At the HISS level, hydrogen interstitial defect in a-In-W-O, In/W = 14/1 (18 sampled electron trap sites, EF at the CBM) (remark: a learned potential made the glass; not checked against measurements; single trapped electrons weren't searched, and may be lower in hybrids) shows a proportion of sites with a stable charge of +1 of 100 %.
According to HSE06, H at an interstitial site of a-InGaSnZnO (In:Ga:Sn:Zn = 2:1:1:2) (18 sampled electron trap sites, EF at the CBM) (remark: a learned potential made the glass; not checked against measurements) has a proportion of sites with a stable charge of +1 of 100 %.
At the DD-PBE0 level, hydrogen interstitial defect in a-In-Si-O, In/Si = 14/1 (18 sampled electron trap sites, EF at the CBM) (remark: a learned potential made the glass; not checked against measurements) shows a proportion of sites with a stable charge of +1 of 100 %.